DFT results

wurtzite gallium nitride (space group P6$_3$mc), complex formed by an iron-on-gallium substitution and an indium-on-gallium substitution, charge +1, spin 2, about Cs symmetry, nucleus: Ga with 4 N at 1.94 to 1.98 Å, 3.17 Å from the atom with the most spin, mean of 2 alike by DD-PBE0 on HSE06 geometries (remark: the isotropic part lacks core polarization) => isotropic hyperfine parameter a(⁶⁹Ga) 14.0 MHz, b(⁶⁹Ga) (axial hf term, A∥ = a + 2b) 1.07 MHz